Computed values

[r²SCAN] Sc2MoO5 (space group P4/m): net magnetic moment μ = 0.0 μ_B/atom
[r²SCAN+U] triclinic GeVO4 (space group P-1, no. 2): net magnetic moment μ = 0.0 μ_B/atom
[r²SCAN] La3CuO5 (space group C2/m): net magnetic moment μ = 0.0 μ_B/atom
[r²SCAN] monoclinic Li2Y2FeS5 (space group C2/m, no. 12): net magnetic moment μ = 0.0 μ_B/atom
[r²SCAN+U] monoclinic FeAlO3 (space group P2/c, no. 13): net magnetic moment μ = 0.0 μ_B/atom; vs observed: FeAlO3 (orthorhombic, Pna21): saturation moment per atom = 0.08 μB (powder, approximate, spontaneous magnetization per Fe)
[r²SCAN] monoclinic La2WO5 (space group P2/m, no. 10): net magnetic moment μ = 0.0 μ_B/atom
[r²SCAN+rVV10] tetragonal Ru2O2(SO4) (space group P42/mbc, no. 135): net magnetic moment μ = 0.0 μ_B/atom
[r²SCAN] cubic Ti4O3N (space group Pm-3m, no. 221): net magnetic moment μ = 0.0 μ_B/atom
[HSE06] tetragonal Cs2MnI2Cl4 (space group I4/mmm, no. 139): net magnetic moment μ = 0.3 μ_B/atom
[r²SCAN] Sr2ZnO2(SO4) (space group Pca21): net magnetic moment μ = 0.0 μ_B/atom
[r²SCAN] tetragonal Ti6CN2 (space group P42/mnm, no. 136): net magnetic moment μ = 0.0 μ_B/atom
[r²SCAN] orthorhombic Ta4V13Cr3B16 (space group Pmmm, no. 47) (remark: the magnetic order is undecided): net magnetic moment μ = 0.0 μ_B/atom
[r²SCAN] rhombohedral Pt3Hg2Se2 (space group R-3m, no. 166): net magnetic moment μ = 0.0 μ_B/atom
[r²SCAN+U] SrMnGeO5 (space group Pbam): net magnetic moment μ = 0.0 μ_B/atom
[r²SCAN+U] tetragonal CrGe2O6 (space group P42/mnm, no. 136) (remark: the magnetic order is undecided): net magnetic moment μ = 0.0 μ_B/atom
[r²SCAN] monoclinic Mn3FeB16 (space group P2/m, no. 10) (remark: the magnetic order is undecided): net magnetic moment μ = 0.0 μ_B/atom